{"compound": "ordered BaIn2.5Ga1.5", "space_group": "C222, #21", "system": "Cd_In center (site 2 of 4), 1 out of 15", "method": "r2SCAN", "unit cell dimension a [angstrom]": 6.833, "cell parameter along the b axis [angstrom]": 6.802, "cell parameter along the c axis [angstrom]": 11.64, "average of the 4 shortest interatomic distances from the doping site [angstrom]": 2.927, "relative change in volume per atom [%]": -0.461}
{"compound": "MoTaS4", "space_group": "R3m, #160", "method": "r2SCAN+D3(BJ)", "unit cell dimension a [angstrom]": 3.249, "cell parameter along the c axis [angstrom]": 36.44}
{"compound": "Al8NiZr2", "space_group": "P4/mmm, #123", "method": "r2SCAN", "unit cell dimension a [angstrom]": 4.096, "cell parameter along the c axis [angstrom]": 10.77}
{"compound": "Al2Mn", "space_group": "Fddd, #70", "method": "PBEsol", "unit cell dimension a [angstrom]": 4.681, "cell parameter along the b axis [angstrom]": 7.855, "cell parameter along the c axis [angstrom]": 8.557, "ρ_calc [g cm⁻³]": 4.598, "average distance from each atom to its closest neighbor [angstrom]": 2.512, "shortest interatomic distance [angstrom]": 2.512}